Calculated properties

Q: What does rev-vdW-DF2 give for a bilayer of WSSe (S-W-Se from the bottom) on WSSe (Se-W-S from the bottom) sliding from AbA BcB to AbA CaC stacking (under a vertical pressure of 4 GPa, sites lettered from the bottom, anions in capitals) (remark: the same calculation in r2SCAN+rVV10 missed its lab check; sensitive to the choice of valence shells)?
A: The shear domain wall width (Frenkel-Kontorova model) is 2.60 nm.

Task: estimate the harmonic transition-state theory on optB88-vdW//rev-vdW-DF2 result for the reaction IrCp(CO)2* → Ir(CO)2* + (Cp)* on Ir(111) precovered with 7.4 O per nm² (1.61 nm² cell) (remark: the same calculation in rev-vdW-DF2 missed its lab check on clean surfaces' barriers; the barrier may be far too high, as the path may not begin at the reactant's lowest pose; DFT didn't follow the whole path; may be too fast, as any rise to the separated fragments isn't counted).
Answer: log10(k<sub>1</sub>/s⁻¹), forward step, T = 200 °C -0.2, log10(k<sub>1</sub>/s⁻¹), forward step, T = 300 °C 2.1, log10(k<sub>1</sub>/s⁻¹), forward step, T = 400 °C 3.7 and log10 of the reactive sticking probability at 300 °C, assuming no blocking by the layer 0.0

Q: What does LAK with a full core hole on r2SCAN geometries give for the mean spectrum of 8 random O atoms in amorphous Ga<sub>2</sub>O<sub>3</sub> (defect-free, quenched sample 8, 1 eV broadening, energy scale calibrated to ZnO's measured peak) (remark: not checked against measurements; a learned potential made the glass)?
A: The cross section at the 1st of 2 maxima in the O K-edge NEXAFS spectrum is 1.11 Mb and the maximum cross-section σ<sub>max</sub> of O K-edge absorption peak 2 of 2 is 0.72 Mb.

Q: What does RPBE//rev-vdW-DF2 give for the reaction Cu(P(CH3)3)(acac)* → Cu(P(CH3)3)* + acac* on Al/Cu-terminated η2-CuAl(001) (axes b < c < a) (acac: acetylacetonate)?
A: The transition-state energy relative to the adsorbed reactant is 0.07 eV and the TS energy vs. gas-phase reactant is -1.26 eV.

Q: What does HISS give for substitutional Si on an Hf site near the amorphous HfO<sub>2</sub>/amorphous In<sub>3</sub>GaZn<sub>2</sub>O<sub>8</sub> interface (2.5 Å into the amorphous HfO2 from interface 1, at a site bonded to 8 O, Fermi level at the VBM of amorphous In3GaZn2O8, against Si and hcp Hf) (remark: one site in one model; a hybrid's energy for a metal is a doubtful reference; not checked against measurements)?
A: The formation energy for a defect charge of +2 is 0.56 eV and the formation energy for a defect charge of +1 is 2.53 eV.

Q: What does r2SCAN + one-dimensional multiphonon theory with HSE06 coupling give for carbon substituting for oxygen in monoclinic zirconia (space group P2<sub>1</sub>/c, No. 14) (on the O site with 3 Zr neighbours at a mean 2.09 Å, net spin 1 μB at charge +3 and 2 μB at charge +2) (remark: it has rearranged away from the named sites; one charge is never the lowest (negative U); the spin is unsure; one vibration describes it poorly; the host also self-traps holes; from an extrapolated curve; the repulsion is overstated; such values missed their lab check badly, and real capture can be far faster)?
A: The direct multiphonon hole capture cross-section at 300 K, charge state +2 is 3e-22 cm².

Q: What does DD-PBE0 on HSE06 geometries give for beryllium substituting for silicon neighboring vanadium substituting for silicon in 4H-silicon carbide (4H polytype, charge 0, spin 1/2, on the hexagonal site of Si and the quasi-cubic site of Si, about C1 symmetry, nucleus: Si with 4 C at 1.86 to 1.90 Å, 1.86 Å from the atom with the most spin, the 3rd highest in isotropic coupling's size of 3 such) (remark: the isotropic part lacks core polarization)?
A: The isotropic part of the ²⁹Si hyperfine tensor is 21.7 MHz and the ²⁹Si anisotropic hyperfine parameter b (with A∥ = a + 2b) is 0.38 MHz.

Task: estimate the DFT (r2SCAN) result for Cr in hcp Ru at the symmetric tilt grain boundary with boundary plane (11-22) and rotation axis [1-100] (substituting for Ru 2.3 Å from the boundary plane, one solute atom per 0.95 nm²) (remark: this method missed its lab check).
Answer: impurity segregation energy with respect to the substitutional position in bulk Ru (negative = attractive) -0.03 eV

Task: estimate the PBEsol ΔSCF on r2SCAN+rVV10 geometries result for a surface Zn atom (bonded to 4 O; 1.3 Å below the adsorbate-free surface's top heavy atom; one of 2 alike) beside the adsorbed product of the step O-H* + ZnMe2 → O-ZnMe* + CH4 on hydroxylated w-ZnO(0001) with a bridging OH coverage of 5.6 nm⁻² (coverage 0.92 per nm²) (remark: its lab check passed, but had no case like this; the slab has an unscreened polarization field; the slab's own field lowers the top's lines by roughly 0.2 eV against the substrate's; the product may have lower forms).
Answer: Zn 2p3/2 binding energy shift relative to the substrate peak 0.29 eV

Task: estimate the ωB97M-V//r2SCAN+rVV10 result for the reaction Ag* + Cl* + Hhfac(g) → Ag(hfac)* + HCl(g) at a top Ag atom (originally bonded to 4 Cl) on AgCl(100) (1.81 nm² cell) (remark: not checked against measurements; includes a rearrangement of the surface; the whole slab distorted, so it may not be the real surface).
Answer: reaction energy ΔE for taking up the ligand 1.03 eV

Q: What does HISS give for F on O's site in amorphous In-Ga-Zn oxide (In:Ga:Zn = 2:1:3) (at an O site originally bonded to Zn at 1.98 Å, Zn at 2.08 Å, In at 2.17 Å, In at 2.22 Å) (remark: a learned potential made the glass; not checked against measurements; one site in one model)?
A: The Fermi level, counted upwards from the conduction band minimum, at which the ion takes two electrons and parts into a neutral O vacancy and a distant ion (charge +1) is 0.74 eV.

Task: estimate the r2SCAN on HSE06 geometries result for Ca on Al's site next to Ca on Al's site in wurtzite AlN (space group P63mc) (charge +1, spin 3/2, about C1 symmetry, nucleus: Al with 4 N at 1.85 to 1.90 Å, 3.54 Å from the atom with the most spin) (remark: the ground state is unsure; the isotropic part lacks core polarization).
Answer: isotropic ²⁷Al HFCC -9.30 MHz and axial part b of the aluminum-27 hyperfine interaction (A∥ = A<sub>iso</sub> + 2b) 0.21 MHz

Q: What does r2SCAN-D4//rev-vdW-DF2 give for gaseous CeC16H36O4 in the saturated vapor over solid Ce2(OtBu)8 (molecular crystal, space group P21/c, 2 formula units per primitive cell) (remark: the same calculation in rev-vdW-DF2 missed its lab check on differences between like compounds; melting and decomposition are ignored; this method overstates metal-organics' vapor pressures, on average over tenfold; a very soft mode may overstate the entropy and pressure)?
A: The mole fraction at T(P<sub>vap</sub> = 1 Torr) is 1.

Task: estimate the RPBE//r2SCAN+rVV10 result for the reaction O(surface) + 2 HBr(g) → 2 Br(surface) + H2O(g) on (001) surface of monoclinic WO<sub>3</sub>, bare at first, after ligand exchange of 2.8 O per nm² at a ratio of 2 Br per O (1.08 nm² cell) (remark: not checked against measurements).
Answer: ΔE<sub>r</sub> averaged over coverage from 0 to this value 0.35 eV and ΔE<sub>r</sub> averaged over the coverage interval starting at 1.8 nm⁻² and ending at this coverage 0.39 eV

Q: What does HSE06 on r2SCAN geometries give for an In atom (bonded to 6 O; 3.15 Å from the defect) at an O vacancy with one H 3.1 Å away (charge -1; as H on metal; the missing O was bonded to 1 In, 1 Ga and 2 Zn; the metals nearest to the vacant site are In at 1.7 Å, In at 2.1 Å, Zn at 2.2 Å, Ga at 2.7 Å and Zn at 3.2 Å) in amorphous indium gallium zinc oxide with an atomic ratio of In:Ga:Zn = 1:1:2 (remark: such values missed their lab check, which had only other elements; a learned potential made the glass; metals trap two of the electrons, and in HSE06 such forms are almost never as stable as charge +1; includes a lasting rearrangement of the glass)?
A: The ¹¹⁵In nuclear quadrupole coupling constant (C_Q) is -281 MHz.

Task: estimate the optB88-vdW//rev-vdW-DF2 result for Al(CH<sub>3</sub>CH(CH<sub>2</sub>)CH<sub>3</sub>)F* decomposition to Al(CH<sub>3</sub>CH(CH<sub>2</sub>)CH<sub>3</sub>)* + F* on the aluminum-terminated (10-11) surface of Ni<sub>2</sub>Al<sub>3</sub> (remark: the same calculation in rev-vdW-DF2 missed its lab check).
Answer: transition-state energy relative to the adsorbed reactant 0.28 eV

Q: What does HISS give for magnesium substituting for hafnium neighboring an oxygen-site vacancy in monoclinic hafnium oxide (space group P2<sub>1</sub>/c, No. 14) (on the O site with 4 Hf neighbours at a mean 2.20 Å, net spin 1 μB at charge -1 and 0 μB at charge -2, in a metastable form at charge -1) (remark: such values missed their lab check)?
A: The E<sub>rel</sub> (q = -1, from the q = -2 geometry) is 1.07 eV, the Huang–Rhys factor S for relaxation in charge state -1 from the geometry of charge state -2 is 32, the energy of the effective phonon mode at charge -1, 1D configuration coordinate for the -1/-2 transition is 28 meV, the E<sub>rel</sub> (q = -2, from the q = -1 geometry) is 1.06 eV, the Huang–Rhys factor S for relaxation in charge state -2 from the geometry of charge state -1 is 31 and the energy of the effective phonon mode at charge -2, 1D configuration coordinate for the -1/-2 transition is 28 meV.

Task: estimate the r2SCAN on r2SCAN+rVV10 geometries result for the adsorbed product of the step N2H4 → NH2* + NH2* (N2H4 dissociates at its N-N bond) on clean Cu(100) (coverage 0.99 per nm²) (remark: the product may have lower forms).
Answer: work function with the adsorbate present 4.00 eV

Q: What does rev-vdW-DF2 give for free-standing pentagonal PdSe<sub>2</sub> ML with Nb on one Pd site (remark: the same atoms are lower as another defect; such values missed their lab check)?
A: The ε(0/-) − E<sub>v</sub> is 1.19 eV, the E<sub>c</sub> − ε(0/-) is 0.20 eV, the absolute (0/-1) transition level (vacuum level = 0) is -4.41 eV, the ε(-/2-) − E<sub>v</sub> is 2.43 eV, the E<sub>c</sub> − ε(-/2-) is -1.04 eV and the absolute (-1/-2) transition level (vacuum level = 0) is -3.17 eV.

Q: What does r2SCAN + harmonic transition-state theory give for a Si dangling bond (backed by three Si, a model of the Pb1 centre) near the interface of interface between SiO<sub>2</sub> and Si(001) in model 3 (1.0 Å into the Si from interface 1, total charge -1, reaction: Si-H → bare Si + H in a nearby bond) (remark: one path at one site in one model; the bonds that change differ from those named; only H's modes are counted; no tunnelling; the same calculation in HSE06 missed its lab check)?
A: The k<sub>r</sub>,H/k<sub>r</sub>,D at 125 °C is 2.4 and the k<sub>r</sub>,H/k<sub>r</sub>,D at 400 °C is 1.7.

Q: What does r2SCAN+rVV10 give for the ligand transfer F* + B(CH3)3 → CH3* + BF(CH3)2, which hands CH3 to a top Al atom (originally bonded to 5 F) on amorphous AlF<sub>3</sub> (1.39 nm² cell) (remark: one site of one small amorphous model)?
A: The transition-state Bader charge of the reacting Al atom is 2.60 e, the transition-state Bader charge of the reacting F atom is -0.90 e, the transition-state Bader charge of the reacting B atom is 2.14 e and the transition-state Bader charge of the reacting C atom is -0.70 e.

Q: What does hybrid DFT (HSE06) give for manganese substituting for gallium in gallium arsenide (GaAs) (charge -1, spin 5/2, about Td symmetry, nucleus: As with 3 Ga at 2.42 Å and 1 Mn at 2.51 Å, 2.51 Å from the atom with the most spin, mean of 4 alike)?
A: The eQV_zz/h at the ⁷⁵As nucleus is -96.2 MHz, the η<sub>EFG</sub> is 0.00, the integrated spin magnetization in the atom's Voronoi volume is 0.006 electrons, the l = 1 component of the spin population in the atom's PAW sphere is -0.018 electrons and the N<sub>d</sub>↑ − N<sub>d</sub>↓ in the atom's PAW sphere is 0.005 electrons.

Q: What does HISS give for P_In point defect close to the Al<sub>2</sub>O<sub>3</sub>/InP(001) interface, In-terminated on the InP side (3.0 Å into the InP from interface 1, the upper cation-terminated (001) face of InP against Al2O3, at a site bonded to 4 P) (remark: one site in one model; shallow levels aren't counted; includes a wider rearrangement of the stack)?
A: The lowest-energy charge state with the Fermi level at the InP valence band edge is 2 e and the stable charge state for the Fermi level at the InP conduction band minimum is 0.00 e.

Q: What does DFT (r2SCAN) give for sulfur substituting for oxygen in HZO (HfZrO<sub>4</sub>) (space group Pc, No. 7) (polar orthorhombic phase, Hf and Zr in alternate (001) planes, charge -1, at a 3-fold site of O, C1 symmetry, atom: the defect's S, with 2 Zr, 2 Hf and 5 O as neighbours)?
A: The Einstein frequency along the stiffest axis (all other atoms fixed) is 490 1/cm, the Einstein wavenumber along the intermediate principal axis (all other atoms fixed) is 376 1/cm and the lowest vibrational wavenumber from the single-atom partial Hessian (all other atoms frozen) is 224 1/cm.